crystal; symmetry; system; method; remark; result
tetragonal LaAuIn5; P4/mmm; neutral antisite lanthanum on the gold sublattice, 28-atom supercell, referenced to the pure elements; r2SCAN; -; E_f 2.64 eV
tetragonal In3Te; P4/mmm; (110)-oriented surface, 11.1 Å thin film; r2SCAN; -; "average nearest-neighbor distance 3.265 angstrom; slab thickness between the outermost nuclei 8.829 angstrom; smallest interatomic separation 3.221 angstrom"
trigonal GeI2 (germanium diiodide); P-3m1; sheet, 1L; r²SCAN+rVV10; -; ionization energy 6.02 eV
monoclinic TiCu9In2; C2/m; neutral antisite titanium on the indium sublattice, 36-atom host supercell; HSE06; -; density of states within about 0.4 eV of the Fermi energy 0.424 states/eV per atom
monoclinic Ag3Zn3Ga2; C2/m; (010)-oriented surface, 8.5 Å thin film; HSE06; doubtful; density of states within about 0.2 eV of the Fermi energy 0.209 states/eV per atom
hexagonal LuFe4B; P6/mmm; -; r2SCAN; -; "density of states within about 0.4 eV of the Fermi energy 0.478 states/eV per atom; spin polarization near the Fermi level -29.32 %; largest local spin magnetic moment μ_spin 2.766 μB"
tetragonal Ca2ScPt7P3; I-4m2; neutral phosphorus vacancy (4-fold site), 26-atom host supercell; LDA; -; density of states within about 0.4 eV of the Fermi energy 0.402 states/eV per atom
rhombohedral LaMo6Se8; R-3; -; HSE06; -; density of states within about 0.4 eV of the Fermi energy 0.275 states/eV per atom
orthorhombic YGe2NbO6; Amm2; (010)-oriented surface, 6.2 Å thin film; HISS; -; conduction band minimum below the vacuum level 2.95 eV
Hf2RePt; Cmmm; -; r2SCAN; -; θD from elastic constants 282.0 K
AgCNS; Pnnm; Cu substituting for Ag, 1 in 8; HSE06; -; substitutional energy -0.23 eV
orthorhombic Ti2FeIr2PdZnGa; I212121; -; BLYP; doubtful: it includes the strain energy of another functional's geometry; Ti2FeIr2PdZn2–Ti2FeIr2PdGa2 mixing energy (P-4m2 endmembers as reference) -11.92 meV atom⁻¹
monoclinic FeBi2SnO6; P21/c; (010)-oriented surface, 9.0 Å thin film; r²SCAN+rVV10; doubtful: it includes the strain energy of another functional's geometry; surface energy 0.99 J m-2
tetragonal Co2NiPt7Pd2; I4mm; -; PBEsol; -; "density of states within about 0.4 eV of the Fermi energy 1.370 states/eV per atom; spin polarization near the Fermi level -21.38 %; largest local spin magnetic moment μ_spin 1.966 μB"
orthorhombic SrCoO2Br; Cmcm; chlorine substituting for bromine, 1-in-6 replacement; r2SCAN; doubtful: the cells may be in different spin or electronic states, so their differences needn't come from the stated change; "length of lattice vector a 5.604 angstrom; b lattice parameter 12.87 angstrom; unit cell dimension c 5.304 angstrom; average distance from the dopant site to its 5 nearest neighbors 3.203 angstrom; relative variation of the volume per atom -1.067 %"
hexagonal Co3Si; P63/mmc; vanadium substituting for cobalt, 1-in-18 replacement; mBEEF; -; density of states within about 0.4 eV of the Fermi energy 0.847 states/eV per atom